zirconium dibromide [No. 148] was studied in rev-vdW-DF2 (remark: has imaginary modes; open d shells are described poorly without a U), where its minimum Br-Zr distance equals 2.668 angstrom and its nearest-neighbor Zr-Zr distance equals 3.175 angstrom.